DFT results

[r2SCAN] MgZn4Se5 (R3m): directionally averaged hole effective mass (harmonic mean) = 0.347 m_0
[TM] SrCdSSe (R3m): directionally averaged hole effective mass (harmonic mean) = 0.569 m_0
[r2SCAN] RbAgTl2BrCl3 (Pm) (remark: doubtful): directionally averaged hole effective mass (harmonic mean) = 1.944 m_0
[HSE06] SrCaSn2TeS3 (Pm): directionally averaged hole effective mass (harmonic mean) = 0.482 m_0, excess enthalpy over a mechanical mixture of P2/m SrCaSn2Te4 and P2/m SrCaSn2S4 = 25.91 meV atom⁻¹
[rVV10] B2ClBr5 (Pm) (remark: doubtful): directionally averaged hole effective mass (harmonic mean) = 2.026 m_0
[r²SCAN+SOC] Ca4N2HI (R-3m): directionally averaged hole effective mass (harmonic mean) = 0.516 m_0
[PBEsol] YInAl2N4 (I-4) (remark: doubtful): directionally averaged hole effective mass (harmonic mean) = 1.336 m_0
[PBEsol] ScGaF6 (Fm-3m) (remark: doubtful): directionally averaged hole effective mass (harmonic mean) = 3.031 m_0